Crystal, Symmetry, System, Functional, Remark, E_form [eV]
SrMgCu₂, "P6₃/mmc, #194", "neutral Mg-on-Cu antisite (Mg_Cu), 32-atom supercell, referenced to the pure elements", DFT-r2SCAN, -, 0.49
Ti₆TaAlC₄, "P6̄m2, #187", "neutral vacancy on the Ti sublattice (V_Ti) (site 2 of 3), 48-atom supercell, referenced to the pure elements", DFT-r2SCAN, -, 5.19
TiPd₆In, "P4/mmm, #123", "neutral vacancy on the Pd sublattice (V_Pd) (next to 2 In, 8 Pd and 2 Ti), 32-atom supercell, referenced to the pure elements", rMS-RPBEl, doubtful: it includes the strain energy of another functional's geometry, 1.83
Cd₄SSe₂Te, "Pma2, #28", "neutral Te-on-Se antisite (Te_Se) (site 2 of 2), 32-atom supercell, referenced to the pure elements", DFT-r2SCAN, -, 0.47
HfAuZn₄, "P6/mmm, #191", "neutral Au-on-Hf antisite (Au_Hf), 36-atom supercell, referenced to the pure elements", DFT-HSE06, doubtful: it includes the strain energy of another functional's geometry, 1.16
Mg₂La₃Ga₉, "C2/m, #12", "neutral vacancy on the La sublattice (V_La) (next to 14 Ga and 2 Mg), 28-atom supercell, referenced to the pure elements", SevenNet-0 (machine-learned potential), -, 2.26
In₃Al₃B₂N₈, "Cmm2, #35", "neutral vacancy on the Al sublattice (V_Al) (site 2 of 2), 32-atom supercell, referenced to the pure elements", SevenNet-0 (machine-learned potential), -, 7.58
YSc₅AlN₇, "Cm, #8", "neutral vacancy on the Sc sublattice (V_Sc) (site 4 of 5), 42-atom supercell, referenced to the pure elements", DFT-HSE06, doubtful: it includes the strain energy of another functional's geometry, 11.37